* stannite Cu2ZnSiTe4 (I-42m), +2.4% biaxial strain in the (100) plane: r²SCAN energy relative to the unstrained cell 6.890 meV/atom, mean in-plane stress, positive in tension 1.687 GPa
* HfSn2PtS8 (C2/m), +3% biaxial strain in the (100) plane: GGA-PBEsol energy relative to the unstrained cell 7.436 meV/atom, mean in-plane stress, positive in tension 1.696 GPa
* Rb3CuI2 (Immm), +1.5% biaxial strain in the (001) plane, other dimensions held: MACE-MPA-0 (machine-learned potential) energy relative to the unstrained cell 1.292 meV/atom, mean in-plane stress, positive in tension 0.270 GPa
* MgZnS2 (Pna21), +1% biaxial strain in the (001) plane: PET-OMat-S (machine-learned potential) energy relative to the unstrained cell 1.457 meV/atom, mean in-plane stress, positive in tension 1.076 GPa
* beta-MoSi2 (P6_222), +1.8% shear strain between [1-100] and [0001]: r2SCAN+D3(BJ) energy relative to the unstrained cell 2.141 meV/atom, shear stress 2.909 GPa
* Mg4TaNbN6 (Cm), +2.4% biaxial strain in the (100) plane: GGA-PBEsol energy relative to the unstrained cell 7.367 meV/atom, mean in-plane stress, positive in tension 3.793 GPa
* MgIn2GeN4 (I-42m), -1.5% biaxial strain in the (100) plane: DFT-LDA energy relative to the unstrained cell 3.729 meV/atom, mean in-plane stress, positive in tension -2.923 GPa
* 4H-SnS2 (P6_3mc), +1.12% shear strain between [1-100] and [0001]: rev-vdW-DF2 energy relative to the unstrained cell 0.089 meV/atom, shear stress 0.111 GPa
* trigonal Se (P3121), -1.5% biaxial strain in the (10-10) plane: rVV10 energy relative to the unstrained cell 2.075 meV/atom, mean in-plane stress, positive in tension -0.823 GPa
* GaAlP2 (P-4m2), +0.5% biaxial strain in the (001) plane: GFN1-xTB (tight binding) energy relative to the unstrained cell 0.361 meV/atom, mean in-plane stress, positive in tension 0.521 GPa
* In2Al2NP3 (Amm2), -4.5% biaxial strain in the (001) plane: HSE energy relative to the unstrained cell 32.77 meV/atom, mean in-plane stress, positive in tension -5.912 GPa
* SiO2 (P21/c), -1.6% biaxial strain in the (001) plane: GGA-PBEsol energy relative to the unstrained cell 0.307 meV/atom, mean in-plane stress, positive in tension -0.314 GPa
* CsSrCO3F (P-6m2), -0.75% biaxial strain in the (11-20) plane: GGA-PBEsol energy relative to the unstrained cell 0.558 meV/atom, mean in-plane stress, positive in tension -0.701 GPa
* Al2Tl2SSe3 (P3m1), -1% biaxial strain in the (0001) plane: r2SCAN+SOC energy relative to the unstrained cell 1.809 meV/atom, mean in-plane stress, positive in tension -1.277 GPa
* InGaAsP (P-4m2), +1.5% uniaxial strain along [001]: r2SCAN-L energy relative to the unstrained cell 1.956 meV/atom, uniaxial stress, positive in tension 1.186 GPa
* MgAgCl3 (P-31m), +1.2% biaxial strain in the (11-20) plane: PET-MAD-S 1.6 (machine-learned potential) energy relative to the unstrained cell 0.841 meV/atom, mean in-plane stress, positive in tension 0.455 GPa
* Ruddlesden-Popper Ba2ZrO4 (I4/mmm), -3% biaxial strain in the (001) plane: GGA-PBEsol energy relative to the unstrained cell 25.04 meV/atom, mean in-plane stress, positive in tension -8.631 GPa
* ZrSn2S5Se (P3m1), -1.6% biaxial strain in the (0001) plane: DFT-LDA energy relative to the unstrained cell 5.863 meV/atom, mean in-plane stress, positive in tension -2.765 GPa
* MgCN2 (R-3m), +1% uniaxial strain along [0001], other dimensions held: CHGNet 0.3.0 (machine-learned potential) energy relative to the unstrained cell 1.153 meV/atom, uniaxial stress, positive in tension 3.020 GPa
* Cd3Zn4Se7 (R3m), +2% biaxial strain in the (0001) plane: Stillinger-Weber (force field) energy relative to the unstrained cell 7.977 meV/atom, mean in-plane stress, positive in tension 2.533 GPa
* cubic perovskite CsHgF3 (Pm-3m), -2.4% biaxial strain in the (111) plane: DFT-LDA energy relative to the unstrained cell 4.373 meV/atom, mean in-plane stress, positive in tension -1.466 GPa
* chalcopyrite CdSnAs2, +1% uniaxial strain along [110]: HISS (remark: doubtful: the k-mesh, or the interpolation on it, may be too coarse) energy relative to the unstrained cell 0.863 meV/atom, uniaxial stress, positive in tension 0.969 GPa
* chalcostibite CuSbS2 (Pnma), -1% uniaxial strain along [001]: GGA-PBEsol energy relative to the unstrained cell 0.449 meV/atom, uniaxial stress, positive in tension -0.725 GPa
* GeSb2Te4 (R3m), +3% uniaxial strain along [11-20]: r2SCAN+rVV10 energy relative to the unstrained cell 5.072 meV/atom, uniaxial stress, positive in tension 1.692 GPa
* ordered Mg0.25Cd0.75S (P3m1), -1.5% uniaxial strain along [0001]: GGA-PBEsol energy relative to the unstrained cell 1.043 meV/atom, uniaxial stress, positive in tension -0.906 GPa
* KLaS2 (R-3m), -1.5% uniaxial strain along [1-100]: PBEsol+D3 energy relative to the unstrained cell 1.295 meV/atom, uniaxial stress, positive in tension -0.985 GPa
* Y2AlN3 (Immm), +0.8% biaxial strain in the (010) plane: optB86b-vdW energy relative to the unstrained cell 1.682 meV/atom, mean in-plane stress, positive in tension 2.883 GPa
* ordered In0.25Ga0.75As (Pmm2), -0.5% biaxial strain in the (010) plane: r2SCAN+D4 energy relative to the unstrained cell 0.555 meV/atom, mean in-plane stress, positive in tension -0.752 GPa
* Be2Hg2STe3 (Pmm2), -2% biaxial strain in the (001) plane: GGA-PBEsol energy relative to the unstrained cell 4.523 meV/atom, mean in-plane stress, positive in tension -1.454 GPa
* ordered InTe0.5S0.5 (Pmn2_1), +2.4% uniaxial strain along [001], other dimensions held: PET-OMAD-S (machine-learned potential) energy relative to the unstrained cell 5.156 meV/atom, uniaxial stress, positive in tension 2.389 GPa
* Mg2ZnO3 (Immm), +2.4% shear strain between [010] and [100]: PET-MAD-S 1.6 (machine-learned potential) energy relative to the unstrained cell 2.248 meV/atom, shear stress 3.166 GPa
* D019 WCo3, -2% biaxial strain in the (0001) plane: EAM (force field) energy relative to the unstrained cell 13.26 meV/atom, mean in-plane stress, positive in tension -9.224 GPa